First-principles data

According to LDA, Ca/Hf co-substituted wurtzite AlN with cation-site fractions of 8.33% Ca and 8.33% Hf ((0001)-oriented film at +2% biaxial strain, single Al40Ca4Hf4N48 special quasirandom structure, monodomain) (remark: the same calculation in r2SCAN+rVV10 missed its lab check) has an out-of-plane d33,f of a substrate-clamped film of 11.08 pm/V.

According to r²SCAN+rVV10, Al- and Ta-codoped o-ZrO2 (Pca2₁), Al at 6.25% and Ta at 6.25% of the cation sublattice ((001) film, 0% biaxial strain, Zr28Al2Ta2O64 SQS cell, single domain, axis 1 = long axis, axis 3 ∥ P (fluorite reference)) (remark: not checked against measurements) has an out-of-plane d33,f of a substrate-clamped film of -4.76 pm/V.

At the r²SCAN level, Mg/Si co-substituted wurtzite GaN with cation-site fractions of 16.7% Mg and 16.7% Si ((0001)-oriented film at -2% biaxial strain, single Ga32Mg8Si8N48 special quasirandom structure, monodomain) (remark: the same calculation in r2SCAN+rVV10 missed its lab check) shows an out-of-plane d33,f of a substrate-clamped film of 1.43 pm/V.

At the GGA-PBEsol level, polar orthorhombic (Pca21) HfO2 ((011) film at 0% biaxial strain, single domain, axis 1 the long one and 3 along the polarization as counted from fluorite) (remark: not checked against measurements) shows an out-of-plane d33,f of a substrate-clamped film of -1.33 pm/V.